When orthorhombic Ba₂SrSn₃O₉ (space group #65) is calculated with rigid-ion Morse (force field) (remark: without LO-TO splitting), the highest-frequency Γ mode without LO–TO splitting is 758 cm^-1.

When orthorhombic Cs₂Pb₂Cl₅Br (space group #65) is calculated with r²SCAN, the computed smallest direct gap is 2.391 eV.